SnCd2SiP4 (I-4); SOGGA11 (remark: doubtful); reciprocal of the direction-averaged inverse hole effective mass: 0.332 m0